According to r2SCAN, orthorhombic intermetallic HoGa (space group Cmcm, #63) has a C44 of 47.0 GPa, a C55 of 77.2 GPa and a C66 of 45.2 GPa.
According to r2SCAN, rhombohedral intermetallic Ca2LaNi2Pt7 (space group R-3m, #166) has a C11 of 265 GPa, a C12 of 122 GPa, a C13 of 95.9 GPa, a C33 of 270 GPa, a C44 of 53.1 GPa and a C14 of 11.4 GPa.
At the r2SCAN+rVV10 level, orthorhombic calcium indium antimonide (Ca5In2Sb6) (space group Pbam, #55) shows a C44 of 22.2 GPa, a C55 of 16.3 GPa and a C66 of 30.6 GPa.
According to r2SCAN, Nb2RhPt6 (space group C2/m) has a C44 of 142 GPa, a C55 of 119 GPa, a C66 of 137 GPa, a C15 of -3.0 GPa, a C25 of 4.9 GPa and a C35 of 3.2 GPa.
At the r2SCAN+rVV10 level, spinel Ho2MgSe4 shows a C11 of 78.7 GPa, a C12 of 50.3 GPa and a C44 of 28.1 GPa.
At the r2SCAN level, hexagonal titanium manganese silicide (Ti2Mn3Si) (space group P63/mmc, #194) shows a C11 of 255 GPa, a C12 of 40.8 GPa, a C13 of 25.8 GPa, a C33 of 269 GPa and a C44 of 95.2 GPa.
According to r2SCAN, monoclinic barium copper iridium oxide (BaCuIrO6) (space group C2, #5) has a C44 of 21.3 GPa, a C55 of 32.7 GPa, a C66 of 30.7 GPa, a C15 of 12.9 GPa, a C25 of -17.8 GPa and a C35 of 3.8 GPa.
According to r2SCAN, tetragonal intermetallic Sc5Ag4Zn (space group P4/mmm, #123) has a C11 of 118 GPa, a C12 of 72.1 GPa, a C13 of 73.1 GPa, a C33 of 117 GPa, a C44 of 52.9 GPa and a C66 of 52.3 GPa.